Simulation summary

| Formula | Case | Functional | Remark | Result |
|---|---|---|---|---|
| interstitial H atom near the interface of In0.5Ga0.5As strained in-plane to InP(001) | 8.9 Å deep on the In0.5Ga0.5As side of interface 1, q = +1 bonds to 1 As, q = -1 bonds to 1 Ga | HISS | one site in one model; a metastable level in HSE06; the same calculation in HSE06 missed its lab check | transition level above valence band of In0.5Ga0.5As (0/-1) 0.64 eV |
| Ta(CH3)3Cl2/Si-terminated TaSi2(10-12) with an Ta precoverage of 17.7 nm⁻² | surface cell area 1.53 nm² | rev-vdW-DF2 | this method missed its lab check on clean surfaces; the surface itself rearranges; it may split as it lands; the layer has a lower arrangement that the search missed | adsorption energy (negative if bound) -5.17 eV; change in adsorption energy from the clean surface (positive if weaker) -3.92 eV |